According to optB88-vdW, the HgBa2AsSb(0 1 0) surface (P21/m) (t_film = 14.1 Å) has an electron affinity of 3.2 eV.
At the vdW-DF-cx level, the (0001) surface of hexagonal YH3O3 (P63/m) (7.0 Å film) shows an electron affinity of 1.1 eV.
At the HSE level, the (11-20) surface of MgCu2Se2 (R-3m) (15.7 Å film) shows an electron affinity of 4.0 eV.
At the HSEsol level, the (11-20) surface of Rb2NaRhCl6 (P-3m1) (10.4 Å film) shows an electron affinity of 3.9 eV.